Calculated properties

Formula, System, Functional, Remark, "Standard deviation of the whole ESR pattern from In, Ga and H hyperfine splittings [mT]", "Standard deviation of the whole ESR pattern from In, Ga and H hyperfine splittings (without the nucleus that adds most) [mT]", Participation ratio of the spin (as a share of a cell of about 170 atoms)
non-crystalline InGaZnO₄, "O vacancy holding two H (charge +1; as one H on metal and a hydroxyl; the missing O was bonded to 1 In and 2 Ga; nearest metals Ga at 2.0 Å, Ga at 2.2 Å, In at 2.3 Å, Zn at 2.9 Å and Zn at 3.0 Å)", LAK on r2SCAN geometries, not checked against measurements; a learned potential made the glass; it may ionize in a larger cell; this form is never the stable one in HSE06, 647.4, 38.1, 0.037